Computed values

Crystal, Space group, Method, Lowest optical phonon at the zone centre (negative if imaginary) [cm⁻¹]
tantalum oxide (TaO2), I4_1/a, PBEsol, 48.43